First-principles data

We ran r²SCAN+rVV10 on the reaction Ti-O + H2 → Ti-H + H-O of one molecule with one Ti-O bond in amorphous TiO2 (at one 1.92 Å bond picked as typical, with the attacked Ti bonded to 6 O, and the leaving O to 3 Ti at angles of 97° and 155° to the bond) (remark: this method missed its lab check on reaction energies; a learned potential made the glass; the search is unsure in glasses with a metal; reducing the cations instead may be far more favourable; the attacked bond doesn't fully break) and found that its ΔE_rxn (vs. free molecule + empty glass, negative = favourable) is 1.28 eV.
We ran r²SCAN+rVV10//rev-vdW-DF2 on the reaction Ti(NH3)(Cp)* → Ti(Cp)* + NH3* on N/Ti-terminated TiN(100) (remark: this method puts whole depositions too far uphill) and found that its ΔrE for separately adsorbed species is 0.08 eV.
When the reaction TiCpCl2* → TiCpCl* + Cl* on Al-terminated γ-TiAl(110) is calculated with rev-vdW-DF2 (remark: this method puts whole depositions too far uphill), the ΔrE for separately adsorbed species is 0.20 eV.
When breakdown of SiCl(CH₃)₃ already adsorbed on ruthenium (0001) into SiCl(CH₃)₂* and CH₃* is calculated with RPBE//rev-vdW-DF2 (remark: not checked against measurements), the ΔrE for separately adsorbed species is -0.49 eV.
We ran rev-vdW-DF2 on r²SCAN+rVV10 geometries on the reaction C=C + HF → C(F)-CH of one molecule with one C=C bond in hydrogenated amorphous carbon (a-C:H) with 36% H (modelled as C96H54) (lowest found in a search over such bonds) (remark: the same calculation in r2SCAN+rVV10 missed its lab check on reaction energies; the glass is a bond-switching model) and found that its ΔE_rxn (vs. free molecule + empty glass, negative = favourable) is -1.16 eV.
We ran RPBE//rev-vdW-DF2 on the reaction Ta(HN(CH3)2)(N(CH3)2)(NH2)* → Ta(N(CH3)2)(NH2)* + HN(CH3)2* on N-terminated ε-TaN(10-11) (remark: this method puts whole depositions too far uphill) and found that its ΔrE for separately adsorbed species is -0.75 eV.
When the elementary step CHNH* + * → CNH* + H* on Ir(111) is calculated with optB88-vdW//rev-vdW-DF2 (remark: not checked against measurements), the ΔrE for separately adsorbed species is 0.12 eV.
We ran RPBE//r²SCAN+rVV10 on the reaction Ru(tmm)(CO)3 → Ru(tmm)(CO)2* + CO* (with further changes of bonds; Ru(tmm)(CO)3 = tricarbonyl(trimethylenemethane)ruthenium) on bare NiSi(010), in the setting Pnma, whose b is the shortest axis (1.13 nm² cell) (remark: not checked against measurements; other bonds change too; the slab has a lower form) and found that its reaction energy from the separated reactants to the adsorbed products is 0.39 eV.
We ran RPBE//rev-vdW-DF2 on the reaction NH₂* + O* → NH* + OH* on the Al/Ni-terminated NiAl(110) surface (remark: not checked against measurements) and found that its ΔrE for separately adsorbed species is 0.26 eV.
We ran r²SCAN+rVV10//rev-vdW-DF2 on the reaction (Cp)* → CHCHCHCHCH* on Ni-terminated δ-Ni2Si(100) (axes b < a < c) (remark: not checked against measurements) and found that its ΔrE for separately adsorbed species is 0.86 eV.
We ran r²SCAN+rVV10 on the reaction Et* + H* → C2H6 (ligand's removal by adsorbed hydrogen; following C2H6 → Et* + H*) on adsorbate-free Mo(110) (1.12 nm² cell) (remark: not checked against measurements) and found that its ΔE to the non-interacting products (reaction energy) is 1.23 eV, its pre-desorption reaction energy (to adsorbed products) is 0.90 eV and its E_des (product) is 0.32 eV.
We ran rev-vdW-DF2 on H abstraction from adsorbed AlH₃(N(CH₃)₃), giving AlH₂(N(CH₃)₃)* + H*, on Al/Co-terminated CoAl(110) (remark: this method puts whole depositions too far uphill) and found that its ΔrE for separately adsorbed species is -0.15 eV.
We ran optB88-vdW//rev-vdW-DF2 on the surface reaction CHNH₂(a) → NH₂(a) + CH(a) on Si-terminated MnP-structured RhSi(011) (axes b < a < c) (remark: not checked against measurements) and found that its ΔrE for separately adsorbed species is -0.04 eV.
We ran RPBE//r²SCAN+rVV10 on the reaction MoF6 → MoF5* + F* (dissociative adsorption) on bare m-HfO₂(-111) (1.31 nm² cell) (remark: not checked against measurements; a further reaction gives a lower product) and found that its energy of reaction, from isolated reactants to product is -1.29 eV.
When the etch step XeF2(g) → 2 F (each on 1 Ge) + Xe (near the surface, with no covalent bond to it) (XeF2 breaking its Xe-F bond) on bare p(2×2)-reconstructed Ge(100) surface (buckled dimers) (1.28 nm² cell) is calculated with RPBE//r²SCAN+rVV10 (remark: not checked against measurements), the ΔE_rxn from isolated reactants to product is -5.05 eV.
When the reaction Si2H6(g) → SiH3* + SiH3* (dissociative adsorption; SiH3 goes to the Sb atom and SiH3 to the Si atom) at the two atoms of one dimer (bare Si and bare Sb) on otherwise H-covered Si(001)-2×1 (2.36 nm² cell) is calculated with HSE06-D3(BJ)//r²SCAN+rVV10 with a CCSD(T) cluster correction (remark: not checked against measurements; other bonds change too; the surface rearranged as it relaxed), the energy of reaction, from isolated reactants to product is -0.35 eV.
We ran RPBE//rev-vdW-DF2 on the fragmentation SiI₂CH₃(a) → CH₃(a) + SiI₂(a) on (210)-oriented TiSi with silicon termination (axis convention b < c < a) (remark: not checked against measurements; a bond is so stretched that an adsorbate may be little more than its pieces) and found that its ΔrE for separately adsorbed species is 0.85 eV.
We ran RPBE//rev-vdW-DF2 on the reaction of adsorbed Si₂H₆ with adsorbed Cl to form adsorbed SiH₃SiH₂ and adsorbed HCl on the (110) surface of CsCl-structured RuSi terminated by both Ru and Si (remark: not checked against measurements; an adsorbate has partly split; a bond is so stretched that an adsorbate may be little more than its pieces) and found that its ΔrE for separately adsorbed species is 0.73 eV.
We ran optB88-vdW//rev-vdW-DF2 on the bond scission of adsorbed Si₃H₈ that gives SiH₃SiH₂* and SiH₃* on the Si-terminated (10-12) surface of NbSi₂ (remark: not checked against measurements) and found that its ΔrE for separately adsorbed species is -0.96 eV.
When the ligand transfer F* + SiCl4 → Cl* + SiFCl3, which hands Cl to the added Al atom (originally bonded to 5 F; already with 2 Cl in place of as many F) on α-AlF₃(01-12) with an added AlF₃ monomer (1.92 nm² cell) is calculated with RPBE//r²SCAN+rVV10 (remark: not checked against measurements; a state may be metastable), the net reaction energy including product desorption, relative to the separated reactants, for the lowest-energy surface form found is 0.04 eV.
We ran r²SCAN+rVV10 on the reaction [C5H7O2]* + WCl5 → Cl* + [C5H7O2]WCl4 at a full inhibitor layer of acetylacetone (enol) (bound by Hacac + NH2* → C5H7O2* + NH3; 3.4 per nm²) on amorphous Si₃N₄ with 4.3×10¹⁴ cm⁻² NH₂ and 4.3×10¹⁴ cm⁻² NH (1.16 nm² cell) (remark: not checked against measurements; its edge-sharing tetrahedra may be unusually reactive; one patch of a glass that a learned potential made; the slab has a lower form) and found that its reaction energy from the separated reactants to the adsorbed products is 0.09 eV and its ΔE, separated reactants → separated products is -0.99 eV.
When the reaction MoF6 → MoF5* + F* (dissociative adsorption) on bare α-Al2O3(0001) (1.37 nm² cell) is calculated with HSE06-D3(BJ)//r²SCAN+rVV10 (remark: not checked against measurements; other bonds change too), the energy of reaction, from isolated reactants to product is -4.28 eV.
When the reaction Mo((CH3)3CN)(NH3)* → Mo((CH3)3CN)* + NH3* on Mo/N-terminated β-Mo2N(001) is calculated with r²SCAN+rVV10//rev-vdW-DF2 (remark: this method puts whole depositions too far uphill; the program warned about an electronic state), the ΔrE for separately adsorbed species is 0.01 eV.
We ran r²SCAN+rVV10//rev-vdW-DF2 on the reaction Mo((CH3)3CN)(N(CH3)2)2* → Mo((CH3)3CN)(N(CH3)2)* + N(CH3)2* on Si-terminated hexagonal MoSi2(10-11) (remark: this method puts whole depositions too far uphill) and found that its ΔrE for separately adsorbed species is -0.79 eV.